With LAK on r2SCAN geometries, we obtain for an O atom (neighbours Ga at 1.83 Å (which has 3 O), Ga at 1.87 Å (4 O), Zn at 2.12 Å (4 O); 2.51 Å from the defect) at an O vacancy holding one H (charge 0; as H on metal; the missing O was bonded to 1 In, 1 Ga and 2 Zn; nearest metals Zn at 2.0 Å, Zn at 2.0 Å, Ga at 2.5 Å, In at 2.6 Å and Ga at 3.3 Å) in InGaZnO₄ in the amorphous phase (remark: not checked against measurements; a learned potential made the glass; this form is never the stable one in HSE06) an isotropic ¹⁷O hyperfine coupling of -66.5 MHz, a principal ¹⁷O hyperfine value (smallest in size) of -49.8 MHz, a principal ¹⁷O hyperfine value (middle in size) of -50.5 MHz and a principal ¹⁷O hyperfine value (largest in size) of -99.0 MHz.